PBEsol + Kubo-Greenwood run on Mo3Al (Pm-3n, No. 223), random vacancies on the Al sublattice, 6.2 per 100 lattice sites, or 25% of the Al sites, atoms at rest, averaged over directions (remark: not checked against measurements) finished: ρ_res = 79.7 μΩ cm, residual resistivity per unit defect concentration = 13 μΩ cm per % of sites
r2SCAN + defect scattering theory run on Al3Sc (Pm-3m, No. 221), interstitial boron atom (B(i)) (remark: not checked against measurements) finished: Δρ0/c in the dilute limit = 9.26 μΩ cm per at.%
HSE06 on r2SCAN geometries run on InGaZnO4 (amorphous, quench rate = 3 K/ps), In atom (bonded to 5 O at 2.05 to 2.22 Å), defect-free, quenched sample 7 (remark: such values missed their lab check, which had only other elements; a learned potential made the glass) finished: ¹¹⁵In quadrupolar coupling constant C_Q = 112 MHz
transition-state theory on ωB97M-V//r2SCAN+rVV10 run on hydrogen-passivated Si0.5Ge0.5(100)-(2×1) surface with a single H on every dimer atom, reaction AsH3 → AsH2* + H* (opening one of the surface's Si-Ge bonds), 1.22 nm² cell, gas at 10 Pa (remark: r2SCAN+rVV10 missed its lab check on sticking probabilities; one random arrangement of the alloy) finished: log10 of the forward rate constant from the adsorbed state (s⁻¹) at 250 °C = -8.0
HSE06 ΔSCF run on SiO2 on Si(001), O atom (bonded to 2 Si at 1.62 Å with an angle of 132°; 3.8 Å from the defect's centre; 3.0 Å into the amorphous SiO2 from the interface) at a Si dangling bond (backed by three Si, a model of the Pb1 centre) with added Cl (charge 0; at the interface) in a stack (remark: atoms' shifts narrowly missed their lab check; one small model of the interface) finished: change in the same atom's O 1s binding energy on introducing the defect = -0.15 eV
HISS run on fluorine interstitial (F_i) in a-In-Ga-Zn-O with In:Ga:Zn = 1:2:1, at a site where it rests at charge -1 as a fluoride ion, with F bonded to Ga at 2.18 Å, In at 2.19 Å, Zn at 2.49 Å, Fermi level at the conduction band minimum, against ½F2 (remark: a learned potential made the glass; not checked against measurements; one site in one model) finished: defect formation energy, q = -1 = -3.69 eV
r2SCAN+rVV10 run on rearranged OH-bearing amorphous Ta2O5 surface at an adsorbed HF coverage of 0.8 nm⁻², 1.27 nm² cell (remark: one patch of a glass that a learned potential made) finished: number of cleaved back bonds in the supercell = 0.0
r2SCAN+rVV10 run on Hf(NMe2)4 adsorbed on Ir(111), with a quarter layer of O in fcc hollows (2×2), coverage 0.98 per nm², intact finished: minimum Hf-Ir distance between adsorbate Hf and surface Ir = 2.79 Å, minimum Hf-O distance between adsorbate Hf and surface O = 2.20 Å, minimum N-Ir distance between adsorbate N and surface Ir = 2.18 Å, largest Hf-N bond length change upon adsorption = 0.350 Å, largest C-N bond length change upon adsorption = 0.031 Å
optB86b-vdW on r2SCAN geometries run on Ti2CN (I41/amd), Al migration by the vacancy mechanism, an ordered alloy, on Ti's site, paired with a vacancy of Ti (remark: the same calculation in r2SCAN missed its lab check; diffusion in real samples may be far faster) finished: Q with thermal equilibrium vacancies (relative to bulk Ti) = 10.02 eV
ωB97M-V//ωB97X-D3(BJ) run on gas-phase dissociation SiH2(NEtMe)⁺ → SiH2⁺ + NEtMe (remark: not checked against measurements) finished: energy change on dissociation at 0 K = 5.75 eV
r²SCAN run on Ge DB backed by three Ge atoms near the Ge(001)/Al2O3 interface, 0.7 Å into the Ge from interface 1, the upper (001) face of Ge against Al2O3, total charge +1, reaction: Ge-H → bare Ge + H in a nearby bond (remark: one path at one site in one model; the bonds that change differ from those named; an end point may not be fully relaxed; not checked against measurements) finished: energy of the final state relative to the neutral passivated site alone and a hole at the valence edge of Ge = 0.95 eV
HSE06 ΔSCF on r2SCAN+rVV10 geometries run on β-Si3N4(0001) (6.0 NH2/nm², 6.0 NH/nm²), F atom (in F4H3MoN2; bonded to Mo; accepting 2 H bonds from N; one of 3 alike) of the adsorbed product of the step N-MoF5* + N2H4 → N-MoF4(NHNH2)* + HF (earlier: MoF6 binds at N-H and loses F as HF), coverage 0.67 per nm² (remark: its lab check passed, but had no case like this; the product may have lower forms) finished: F 1s binding energy (referenced to the vacuum level of the adsorbate-free surface, calibrated to one measured line) = 687.26 eV